Computed values

With r²SCAN+rVV10, we obtain for CaPd2As2 (100) [I4/mmm, no. 139] (6.4-Å-thick slab) (remark: doubtful) an electronic DOS in a window of about ±0.2 eV centered on the Fermi energy of 0.384 states/eV per atom.
Calculations on SrCu2N2 (110) [P2/m, no. 10] (10.0-Å-thick slab) with r2SCAN yield an electronic DOS in a window of about ±0.2 eV centered on the Fermi energy of 0.624 states/eV per atom.